| Compound | Space group | Case | Functional | Remark | Largest local magnetic moment (spin contribution) [μB] |
|---|---|---|---|---|---|
| V₃S₄(010) surface | C2/m, #12 | 6.4 Å film | HSE06 | not the ground state | 2.444 |
| Sr₂NiO₄ | I4/mmm, #139 | - | HSE06 | - | 0.034 |
| NbVAu₁₀ | C2/m, #12 | - | AM05 | not the ground state | 2.248 |
| Ba₂LaRuS₂O₄ | I4/mmm, #139 | - | r²SCAN+D3(BJ)-ATM | not the ground state | 1.692 |
| Nb4Mo3Cr | P4/mmm | (110) surface, 6.7 Å film | PBEsol | - | 1.431 |
| GdZnAsO | P4/nmm | (100) surface, 7.9 Å film | LDA+U | - | 6.866 |
| CdSnZn₂Te₄ | I4̄, #82 | In substituting for Cd, 1 in 4 | PBE0 | - | 0.249 |
| V₂O₃(112̄0) surface | R3̄, #148 | 7.2 Å film | r2SCAN | doubtful | 1.769 |
| ordered Hf₀.₇₅Zr₀.₂₅O₂ | I4̄2m, #121 | Nb substituting for Hf (site 2 of 2), 1 in 12 | r2SCAN | doubtful: differences from other cells or methods may come from unequal k-meshes, smearings or other settings | 0.559 |
| GdVO₄ | - | thin film exposing the (100) face, about 7 Å thick, with S for the outermost O | HISS | - | 6.928 |
| scheelite-type LuVO₄ | - | Ge substituting for O, 1 in 16 | r2SCAN | doubtful: differences from other cells or methods may come from unequal k-meshes, smearings or other settings | 1.457 |
| VPtSe₄ | C2/m, #12 | two-dimensional crystal, 1 layer | BEEF-vdW | - | 1.174 |